Computed values

Calculations on BaCaPd intermetallic (space group No. 11) with DFT (r2SCAN) yield a mean distance from the Pd site to its 2 nearest neighbours of 2.923 Å.